DFT results

- ScRu2P2 (I4/mmm, No. 139), neutral Ru vacancy (VRu), 25-atom cell: r2SCAN+SOC average DOS within approximately ±0.4 eV of the Fermi level 0.401 states/eV per atom